WZ AlAs, neutral aluminum monovacancy (V(Al)), supercell of 72 atoms, under aluminum-rich conditions; DFT (PBEsol) (remark: doubtful); defect formation enthalpy ΔHf 3.91 eV
Si2CGe (space group Pm, monoclinic), neutral germanium monovacancy (V(Ge)) (site 2 of 2), vs. pure elements, 32 atoms/cell; r2SCAN meta-GGA (remark: doubtful: it includes the strain energy of another functional's geometry); defect formation enthalpy ΔHf 2.83 eV